Calculated properties

| compound | space group | method | relative total energy of the half-Heusler polymorph in the random-phase approximation [meV atom⁻¹] | unsigned energy difference vs. the MgAgAs-type half-Heusler structure (RPA) [meV atom⁻¹] |
|---|---|---|---|---|
| hexagonal NaCaSb | #189 | the RPA on a second structure type (on r2SCAN's orbitals) | 1 | 1 |